First-principles data

crystal & symmetry & system & functional & result \\
\hline
orthorhombic Ta$_{6}$Mo$_{5}$Co(001) surface & Immm & film 20.2 angstroms in thickness & optPBE-vdW & DOS within ~0.2 eV of E$_{F}$ 0.755 states/eV per atom \\
hexagonal Ti$_{4}$AlCN$_{2}$ & P6$_{3}$/mmc & P on the N site, 25% P doping & HISS & DOS within ~0.4 eV of E$_{F}$ 0.289 states/eV per atom \\